MgCd₂SSe₂ (space group P3m1)
functional: DFT (LDA)
remark: doubtful: the gap is so narrow that the bands may be crossed or inverted
computed direct band gap: 0.655 eV

ordered MgSb₁.₂₅As₀.₇₅ (space group P1)
functional: DFT-PBEsol
incompressibility: 36 GPa

Cu₂In intermetallic (space group Cmcm), at 8 GPa
functional: DFT-HSE06
cell volume per atom: 14.2 Å^3/atom

vanadium sulfide (VS₂) (space group P6₃mc)
functional: rVV10
density of states within about 0.2 eV of the Fermi energy: 0.577 states/eV per atom
electron spin polarization in an energy window around E_F: 3.48 %
highest spin moment of any atom: 0.496 μB